Simulation summary

formula; symmetry; system; functional; remark; surface energy [J m-2]
vacancy-ordered double perovskite cesium hexabromoplatinate(110) surface; -; 11.3 Å slab; SevenNet-0 (machine-learned potential); -; 0.1
polar orthorhombic hafnium oxide(100) surface; Pca21; 5.3 Å slab; DFT (LDA); doubtful: it includes the strain energy of another functional's geometry; 1.8
GaPdLi2(110) surface; F-43m; 6.4 Å slab; DFT (PBE); -; 1.0
Al4As3Sb(010) surface; Cm; 8.3 Å slab; DFT (PBE); -; 0.6
PbMgO2(100) surface; P4/nmm; 8.0 Å slab; PBE+D3(BJ); doubtful: it includes the strain energy of another functional's geometry; 1.0
Si2CGe; P3m1; (11-20) surface, 5.1 Å film; DFT (PBEsol); -; 0.8
wurtzite GaN; P63mc; (10-10) surface, 11.2 Å film; Tersoff (force field); -; 1.8
WGeSi(110) surface; I4mm; 9.3 Å slab; PET-MAD-S 1.6 (machine-learned potential); -; 1.8
Zn2Ca2S3Se(11-20) surface; P3m1; 8.3 Å slab; CHGNet 0.3.0 (machine-learned potential); -; 0.3
Nb3Ta(110) surface; Fm-3m; 11.7 Å slab; DFT (r2SCAN); doubtful: it includes the strain energy of another functional's geometry; 2.3
zinc-blende indium antimonide(110) surface; -; 9.2 Å slab; DFT (PBEsol); -; 0.4
cubic aluminum antimonide(110) surface; -; 10.9 Å slab; DFT (PBEsol); -; 0.6
indium fluoride(11-20) surface; R-3c; 8.1 Å slab; DFT (LDA); doubtful: it includes the strain energy of another functional's geometry; 0.9
AlIn2Sb3(100) surface; I-4m2; 9.2 Å slab; MACE-MPA-0 (machine-learned potential); -; 0.4
In2Sc3YN6(100) surface; C2/m; 4.9 Å slab; PET-OMat-S (machine-learned potential); -; 2.1
sodium lanthanum oxide(11-20) surface; R-3m; 5.4 Å slab; DFT (PBE); doubtful: it includes the strain energy of another functional's geometry; 1.1